{"formula": "an isolated pair of neutral Sb and Re atoms", "case": "lowest electronic state found, relative to the separate atoms", "xc": "scalar-relativistic PBE0", "remark": "not checked against measurements; lacks spin-orbit coupling, which matters here", "interatomic potential at 1.8 Å [eV]": 7.634, "interatomic potential at 2 Å [eV]": 1.112, "interatomic potential at 2.2 Å [eV]": -1.247, "interatomic potential at 2.4 Å [eV]": -1.806}